A two-dimensional structure of 2H-WS₂ (#194) (5 monolayers) was studied in rev-vdW-DF2, where its energy of cleavage equals 0.38 J/m².